Calculated properties

We ran phonons alone in r²SCAN, at 300 K on cubic Ni2BeSi (space group Fm-3m) and found that its electron mean free path λ at 300 K (r2SCAN) is 10.9 nm.

We ran phonons alone in r²SCAN, at 300 K on cubic PbPt6O8 (space group Pm-3) and found that its electron mean free path λ at 300 K (r2SCAN) is 18.2 nm.